First-principles data

r2SCAN+rVV10 with HSE06 band edges gives TiNiSn(110) on ZnTe(110) a valence offset (film less substrate) of 0.70 eV and a conduction offset (film less substrate) of -0.74 eV.
r2SCAN+rVV10 with HSE06 band edges gives LiI(110) on Ba$_{3}$W$_{2}$O$_{9}$(01$\bar{1}$2) a valence offset (film less substrate) of 1.74 eV and a conduction offset (film less substrate) of 1.78 eV.
r2SCAN+rVV10 with HSE06 band edges gives RbErO$_{2}$(10$\bar{1}$4) on GdTaO$_{4}$(010) (remark: 4f levels left out) a valence offset (film less substrate) of 1.47 eV and a conduction offset (film less substrate) of 0.95 eV.
r2SCAN+rVV10 with HSE06 band edges predicts that K$_{2}$PdCl$_{6}$(100) on SrSiO$_{3}$(10$\bar{1}$) has a valence offset (film less substrate) of -0.13 eV and a conduction offset (film less substrate) of -4.45 eV.
r2SCAN+rVV10 with HSE06 band edges predicts that ZnGa$_{2}$Te$_{4}$(100) on cubic GeTe(100) has a valence offset (film less substrate) of -0.43 eV and a conduction offset (film less substrate) of 0.83 eV.
r2SCAN+rVV10 predicts that F-43m InSb(100) on P-4m2 CdZnTe2(001) [zincblende (100)], fit 4 (remark: not checked against measurements) has a valence offset (film less substrate) of 0.35 eV and a conduction offset (film less substrate) of -0.88 eV.
r2SCAN+rVV10 with HSE06 band edges gives F-43m YNiBi(110) on Fm-3m ThO2(110) a valence offset (film less substrate) of 4.26 eV and a conduction offset (film less substrate) of -1.55 eV.
r2SCAN+rVV10 with HSE06 band edges gives MoSe$_{2}$(0001) on Li$_{3}$P(10$\bar{1}$0) a valence offset (film less substrate) of -0.70 eV and a conduction offset (film less substrate) of -0.58 eV.
r2SCAN+rVV10 with HSE06 band edges predicts that Fm-3m MgO(100) on Pnma SrCaSi(100) has a valence offset (film less substrate) of -4.39 eV and a conduction offset (film less substrate) of 1.46 eV.
r2SCAN+rVV10 with HSE06 band edges predicts that F-43m CdSe(110) on Pnnm PtO2(010) has a valence offset (film less substrate) of 0.32 eV and a conduction offset (film less substrate) of -0.41 eV.
r2SCAN+rVV10 with HSE06 band edges predicts that Pnma BaI2(100) on C2221 Y3TaO7(010) has a valence offset (film less substrate) of 0.58 eV and a conduction offset (film less substrate) of -0.59 eV.
r2SCAN+rVV10 gives AgInTe$_{2}$(110) on InGaSb$_{2}$(100) [zincblende (110)] (remark: not checked against measurements) a valence offset (film less substrate) of -0.43 eV and a conduction offset (film less substrate) of 0.10 eV.
HSE06 hybrid DFT gives InGaP$_{2}$(100) [zincblende (110)] on AlGaAs$_{2}$(100) [zincblende (110)] (remark: not checked against measurements) a valence offset (film less substrate) of -0.12 eV and a conduction offset (film less substrate) of -0.09 eV.
r2SCAN+rVV10 with HSE06 band edges predicts that Ga$_{2}$Se$_{3}$(010) on CaF$_{2}$(110) has a valence offset (film less substrate) of 4.94 eV and a conduction offset (film less substrate) of -2.50 eV.
r2SCAN+rVV10 with HSE06 band edges gives Fm-3m LaP(100) on F-43m CdSe(100) a valence offset (film less substrate) of 0.85 eV and a conduction offset (film less substrate) of -0.47 eV.
r2SCAN+rVV10 with HSE06 band edges gives BP(110) on cubic ZnS(110) a valence offset (film less substrate) of 1.86 eV and a conduction offset (film less substrate) of 0.41 eV.